[G0W0@ωB97X-D3(BJ)//ωB97X-D3(BJ)] gaseous Si(nPr)F2, name: difluoro(propyl)silicon (remark: not checked against measurements): binding energy of occupied level 7 (counted from the highest, with levels of like energy grouped) = 15.2 eV, binding energy of occupied level 8 (counted from the highest, with levels of like energy grouped) = 15.7 eV, binding energy of occupied level 9 (counted from the highest, with levels of like energy grouped) = 15.9 eV, binding energy of occupied level 10 (counted from the highest, with levels of like energy grouped) = 16.2 eV, binding energy of occupied level 11 (counted from the highest, with levels of like energy grouped) = 16.6 eV, binding energy of occupied level 12 (counted from the highest, with levels of like energy grouped) = 17.3 eV